Calculated properties

We ran r2SCAN on La5Rh2O12 in C2/m and found that its shortest Rh–O distance is 1.95 angstrom and its shortest La–O distance is 2.43 angstrom.
When Y2Zn2Al3 in Cmcm, #63 is calculated with r2SCAN, the shortest Al–Al bond length is 2.51 angstrom, the shortest Zn–Al distance is 2.52 angstrom and the shortest Y–Al distance is 3.10 angstrom.
When Ir3Si2 in P-3m1, #164 is calculated with r2SCAN, the shortest Ir–Si distance is 2.38 angstrom.
When Na2CrPa2Se6 in P-1, #2 is calculated with r2SCAN+rVV10, the shortest Cr–Se distance is 2.63 angstrom, the shortest Pa–Se distance is 2.83 angstrom and the shortest Na–Se distance is 2.96 angstrom.